Simulation summary

Al3B2Sb5 [I-4m2]; hybrid DFT (HSE06); calculated smallest direct gap: 0.761 eV; m<sub>h</sub>* (harmonic average over directions): 0.203 m0